PW6B95-D3(BJ)//ωB97X-D3(BJ) gives the gas-phase abstraction ReCl5 + CH3 → ReCl4 + CH3Cl (remark: the same calculation in ωB97M-V missed its lab check on activation energies; strong spin-orbit coupling is left out) a Δ‡H at 298 K (quartet path, vs. separated reactants) of -3.2 kJ mol⁻¹. ωB97M-V//ωB97X-D3(BJ) predicts that the gas-phase oxidative addition of H2O to RhCl3 to form RhH(OH)Cl3 (remark: this method missed its lab check on activation energies; a ground state's spin is unsure) has a ΔH‡(298 K) relative to separated reactants on the triplet surface of 150.5 kJ mol⁻¹. PW6B95-D3(BJ)//ωB97X-D3(BJ) gives the vapor-phase reaction of the amidinate Ir(Me-amd)(CO)2 with H2O yielding IrH(Me-amd)(OH)(CO)2 (Me-amd: N,N'-dimethylacetamidinate) (remark: the same calculation in ωB97M-V missed its lab check on activation energies) a ΔH‡(298 K) relative to separated reactants on the singlet surface of 160.4 kJ mol⁻¹. r2SCAN-D4//ωB97X-D3(BJ) gives the gas-phase formation of SiHI2N(CH3)2 and H2 from SiH2I2 and HN(CH3)2 by protonolysis (remark: the same calculation in ωB97M-V missed its lab check on activation energies) a ΔH‡(298 K) relative to separated reactants on the singlet surface of 98.0 kJ mol⁻¹. r2SCAN-D4//ωB97X-D3(BJ) gives the gas-phase addition MoO2Cl2 + HCOOH → MoO(HCOO)(OH)Cl2 (remark: not checked against measurements) a ΔH‡(298 K) relative to separated reactants on the singlet surface of -5.8 kJ mol⁻¹. PW6B95-D3(BJ)//ωB97X-D3(BJ) predicts that the gas-phase oxidative addition IrCp + CH3OH → IrH(CH3O)Cp (remark: the same calculation in ωB97M-V missed its lab check on activation energies; strong spin-orbit coupling is left out) has a ΔH‡(298 K) relative to separated reactants on the triplet surface of -44.3 kJ mol⁻¹. PW6B95-D3(BJ)//ωB97X-D3(BJ) gives the gas-phase protolysis Ti(OH)F3 + H2O → Ti(OH)2F2 + HF (remark: the same calculation in ωB97M-V missed its lab check on activation energies; the saddle lies below the separated products) a ΔH‡(298 K) relative to separated reactants on the singlet surface of 35.1 kJ mol⁻¹. PW6B95-D3(BJ)//ωB97X-D3(BJ) predicts that the gas-phase protolysis Sc(Me-amd)Cp2 + HI → Sc(Me-amd)CpI + CpH (Me-amd: N,N'-dimethylacetamidinate) (remark: the same calculation in ωB97M-V missed its lab check on activation energies) has a ΔH‡(298 K) relative to separated reactants on the singlet surface of 25.4 kJ mol⁻¹. CCSD(T)//ωB97X-D3(BJ) gives the gas-phase oxidative addition of CH3OH to Co(CH2CHCH2)(CO)2 to form CoH(CH2CHCH2)(CH3O)(CO)2 (remark: the same calculation in ωB97M-V missed its lab check on activation energies; a large T1 diagnostic; its basis overbinds saddles with such heavy atoms, so the barrier is probably too low) a ΔH‡(298 K) relative to separated reactants on the singlet surface of 106.9 kJ mol⁻¹. PBE0-D3(BJ)//ωB97X-D3(BJ) gives the gas-phase protolysis TaH3Cp2 + CH3OH → TaH3(CH3O)Cp + CpH (remark: the same calculation in ωB97M-V missed its lab check on activation energies) a ΔH‡(298 K) relative to separated reactants on the singlet surface of 131.8 kJ mol⁻¹. PBE0-D3(BJ)//ωB97X-D3(BJ) gives the gas-phase formation of Sn(PH2)Cl3 and HCl from SnCl4 and PH3 by protonolysis (remark: the same calculation in ωB97M-V missed its lab check on activation energies) a ΔH‡(298 K) relative to separated reactants on the singlet surface of 92.3 kJ mol⁻¹. r2SCAN-D4//ωB97X-D3(BJ) gives the gas-phase formation of B(OH)3 and HCl from BCl(OH)2 and H2O by protonolysis (remark: the same calculation in ωB97M-V missed its lab check on activation energies) a ΔH‡(298 K) relative to separated reactants on the singlet surface of 35.3 kJ mol⁻¹.